Computed values

At the DFT-r2SCAN level, a neutral vacant sulfur site (VS) (next to 3 Cr) in TaCr3S8 [R-3m] (calculated in a cell of 24 atoms) shows a mean outward displacement of first-shell atoms from the defect site of 0.162 angstrom and a largest displacement of a host atom of 0.203 angstrom.
According to DFT-r2SCAN, K2P3 [Fddd] has a lattice parameter a of 8.342 angstrom, a lattice parameter b of 14.80 angstrom and a cell parameter along the c axis of 18.69 angstrom.
At the DFT-r2SCAN level, NaCuZrTe3 [Pnma] shows a calculated maximum bandgap in the neighbourhood of the Fermi energy of 0.233 eV and a calculated gap between the highest occupied and lowest unoccupied levels of 0.233 eV.
According to DFT-HSE06, scandium substituting for tin (ScSn) in cassiterite (stannic oxide) (1 in every 8 substituted) has a calculated maximum bandgap in the neighbourhood of the Fermi energy of 3.145 eV and a calculated gap between the highest occupied and lowest unoccupied levels of 0.000 eV. In experiments on undoped SnO2 (rutile, P42/mnm), the band gap is 3.5 eV.
According to DFT (LDA), silver substituting for zinc (AgZn) (6-fold site) in tetragonal zinc orthotitanate (1 in every 8 substituted) (remark: doubtful) has a M_tot per cell of 0.246 μ_B and a largest atomic spin magnetic moment of 0.100 μ_B.
At the DFT-r2SCAN level, gallium substituting for gold (GaAu) in L12 AuCu3 (1 in every 8 substituted) shows a D(E) averaged from about 0.4 eV below to about 0.4 eV above EF of 0.294 states/eV per atom.
According to SG4, Hg2SnSiP4 [Ama2] has a mean atomic volume of 23 Å3/atom.
According to r²SCAN+rVV10, a (1 0 0)-oriented Ir4Rh4Ni surface [I4/mmm] (film thickness 8.0 Å) has an E_vac − EF of 4.7 eV.
According to WC, a (1 0 0)-oriented TiPtNiZn surface [I-4m2] (film thickness 7.6 Å) has a D(E) averaged from about 0.2 eV below to about 0.2 eV above EF of 0.783 states/eV per atom.
According to DFT-r2SCAN, cobalt substituting for copper (CoCu) in Sr2Cu2HfSe5 [C2/m] (Co doping level: 25%) has a calculated gap between the highest occupied and lowest unoccupied levels of 0.144 eV.
At the r²SCANh level, molybdenum substituting for chromium (MoCr) (6-fold site) in Cr3AgO8 [P-1] (1 in every 9 substituted) (remark: doubtful) shows a calculated maximum bandgap in the neighbourhood of the Fermi energy of 0.822 eV.
According to HSE12s, a (11-20)-oriented La2CoNiO6 surface [R-3] (film thickness 10.9 Å) (remark: doubtful: the run may have ended in a false, metastable or unconverged electronic or spin state) has a calculated electronic band gap of 0.0 eV.
At the DFT-HSE06 level, a neutral niobium antisite on the tungsten site (NbW) (site 2 of 3) in NbW7 [R-3m] (Nb-rich limit, 32-atom supercell) (remark: doubtful: it includes the strain energy of another functional's geometry) shows a defect formation enthalpy ΔHf of -0.3 eV.
According to DFT-r2SCAN, a (0 1 0)-oriented Zr3TaN2 surface [Cmcm] (film thickness 11.0 Å) has a surface formation energy of 2.3 J/m^2.
According to DFT-HSE06, a neutral vacant magnesium site (VMg) in Mg2PdGa8 [P4/mmm] (calculated in a cell of 33 atoms) has a D(E) averaged from about 0.4 eV below to about 0.4 eV above EF of 0.304 states/eV per atom.
At the MS-PBEl level, a (1 1 0)-oriented HfTe2Cl2 surface [C2/m] (film thickness 10.7 Å) (remark: doubtful: it includes the strain energy of another functional's geometry) shows a surface formation energy of -0.1 J/m^2.
According to DFT-r2SCAN, NiFe [I41/amd] has a lattice parameter a of 3.505 angstrom, a cell parameter along the c axis of 7.341 angstrom, a theoretical density of 8.436 g cm⁻³, a mean nearest-neighbor separation of 2.478 angstrom and a shortest interatomic distance d_min of 2.478 angstrom. Experimentally, NiFe (tetrataenite, P4/mmm) has a density of 8.28 g/cm³.
According to DFT-PBEsol, a (1 0 0)-oriented LaSnSe surface [P4/nmm] (film thickness 12.5 Å) has a D(E) averaged from about 0.2 eV below to about 0.2 eV above EF of 0.520 states/eV per atom.
According to DFT-r2SCAN, V6Mo2Mn [C2/m] has a mean atomic volume of 13 Å3/atom.
According to DFT-r2SCAN, Cs4TeSeO8 [Cmmm] (remark: doubtful) has a mh* (harmonic average over directions) of 1.379 m₀.
According to SevenNet-0+D3(BJ) (machine-learned potential), neutral interstitial cesium (Cs_i) in Cs2As3 [Fmmm] (Cs-rich limit, 30-atom supercell) has a defect formation enthalpy ΔHf of -0.5 eV.
At the DFT-r2SCAN level, a (0 1 0)-oriented Ca2GaSi surface [Amm2] (film thickness 6.6 Å) shows an E_vac − EF of 3.5 eV.
According to PBEsol+DMFT, a (11-20)-oriented PtNi2Cu3 surface [P-6m2] (film thickness 5.2 Å) has a highest long-lived on-site d-electron moment in the paramagnetic (PM) phase of 0.694 μ_B, a highest instantaneous on-site magnetic moment of the d electrons of 1.022 μ_B and a quasiparticle mass renormalisation of 2.333.
At the HISS level, a (1 0 0)-oriented ordered Mg0.25Zn0.75O surface [I4/mmm] (film thickness 4.3 Å) shows a conduction band minimum below the vacuum level of 2.7 eV.